DFT results

Q: What does r2SCAN give for the (10-12) surface of BaSrZn2Sn2 (P-3m1) (ending in Sn over Zn)?
A: The vacuum work function is 3.48 eV.